Computed values

crystal & case & method & remark & ΔE relative to AbbA BaaB stacking [meV per unit cell] & vdW gap d$_{vdW}$ (atomic plane to atomic plane) [Å] & electrostatic potential jump from the vacuum below to the vacuum above [mV] \\
\hline
bilayer of GaSe-type GaInTe2 (Te-Ga-In-Te from the bottom) in AbbA AccA stacking & sites lettered from the bottom, anions in capitals & DFT (LDA) & not checked against measurements & 88.23 & 4.094 & -167.0 \\